Crystal & Space group & Case & Method & Remark & Surface energy γ [J m⁻²] & experiment \\
\hline
hcp elemental iron(10-11) surface & - & 11.2 Å thick & PBE & doubtful & 3.30 & Fe (phase not stated): mean surface energy = 1.95 J/m² (crystal-vapor) \\
WC-type tungsten mononitride(11-20) surface & - & 7.1 Å thick & MACE-MPA-0 (machine-learned potential) & - & 2.19 & - \\
WC-type niobium(III) nitride(11-20) surface & P-6m2 & 8.8 Å thick & PET-OMAD-S (machine-learned potential) & - & 2.82 & - \\
Fe2Co & Fmmm & (010) surface, 4.0 Å film & EAM (force field) & - & 1.68 & - \\
NbTa₂N₃(010) surface & Amm2 & 5.9 Å thick & MACE-MPA-0 (machine-learned potential) & - & 2.54 & - \\
bcc indium metal(001) surface & - & 11.2 Å thick & r2SCAN+rVV10 & - & 0.59 & In (phase not stated): mean surface energy = 0.674 J/m² (high temperature, printed temperature unit doubtful) \\
ZnMgO₂(11-20) surface & P3m1 & 6.5 Å thick & PBEsol & - & 1.24 & - \\
NiTiSi₂(100) surface & Pmn2₁ & 3.8 Å thick & MACE-MPA-0 (machine-learned potential) & - & 1.52 & - \\
Heusler MnNi2Ge & Fm-3m & (110) surface, 8.2 Å film & CHGNet 0.3.0 (machine-learned potential) & - & 0.82 & - \\
NbTa₂Ge₆(001) surface & C222 & 6.8 Å thick & PET-OMAD-S (machine-learned potential) & - & 1.81 & - \\
HfSnO₄(110) surface & I4₁md & 9.7 Å thick & LDA & doubtful: it includes the strain energy of another functional's geometry & 1.62 & - \\
Li₂SbNbO₆(11-20) surface & R-3 & 5.2 Å thick & MACE-MPA-0 (machine-learned potential) & - & 0.78 & - \\
Sn₂LiAs₂(11-20) surface & R-3m & 8.0 Å thick & r2SCAN & doubtful: it includes the strain energy of another functional's geometry & 0.63 & - \\
Zn₃Cu(0001) surface & P6₃/mmc & 8.6 Å thick & PBE & - & 0.83 & - \\
CsKF2 & P4/mmm & (110) surface, 5.7 Å film & r2SCAN+D3(BJ) & doubtful: it includes the strain energy of another functional's geometry & 0.19 & - \\
HgPdMgLi(110) surface & F-43m & 6.9 Å thick & PBE & - & 0.84 & - \\
NiAs-type chromium(II) telluride(11-20) surface & - & 6.1 Å thick & PBEsol & - & 0.71 & - \\
FeCo5 & P-6m2 & (11-20) surface, 3.7 Å film & PBEsol & - & 2.87 & - \\
Zr₂Au(001) surface & I4/mmm & 11.4 Å thick & PBE & doubtful: it includes the strain energy of another functional's geometry & 2.15 & - \\
Pd₂Ir₂GeSi(11-20) surface & P3m1 & 6.2 Å thick & LDA & doubtful: it includes the strain energy of another functional's geometry & 2.11 & - \\
CaF2 & Pnma & (010) surface, 7.1 Å film & LDA & doubtful: it includes the strain energy of another functional's geometry & 0.90 & CaF2 (fluorite, Fm-3m): surface energy = 0.45 J/m² (controlled cleavage) \\
Sb₂SeTe₂(010) surface & C2/m & 8.4 Å thick & PBE & doubtful: it includes the strain energy of another functional's geometry & 0.36 & - \\
NiCu₃(111) surface & Pm-3m & 6.1 Å thick & MACE-MPA-0 (machine-learned potential) & - & 1.39 & - \\
Pd₂LaGe₂(100) surface & I4/mmm & 8.7 Å thick & r2SCAN & - & 1.26 & - \\
zinc-blende AlP & F-43m & (110) surface, 7.8 Å film & PET-MAD-S 1.6 (machine-learned potential) & - & 0.98 & - \\
In5As3Sb2 & I-4m2 & (100) surface, 6.7 Å film & PBEsol & - & 0.52 & - \\
B33 NiZr(001) surface & Cmcm & 4.0 Å thick & PBE & - & 1.78 & - \\
MoTiSi₂(100) surface & Pmn2₁ & 5.9 Å thick & PBEsol & - & 2.17 & - \\
AlB2-type scandium diboride(11-20) surface & - & 10.9 Å thick & PET-OMat-S (machine-learned potential) & - & 2.85 & - \\
Bi₂Sn₆AuPd(001) surface & P2 & 5.9 Å thick & PET-MAD-S 1.6 (machine-learned potential) & - & 0.30 & - \\
WSiC₂(11-20) surface & P3m1 & 9.3 Å thick & PBE & doubtful: it includes the strain energy of another functional's geometry & 2.10 & - \\
low cristobalite (silicon(IV) oxide) & - & (001) facet, 5.2 Å thick & SevenNet-l3i5 (machine-learned potential) & - & 1.92 & SiO2 (amorphous): mean surface energy = 0.27 J/m² (surface enthalpy) \\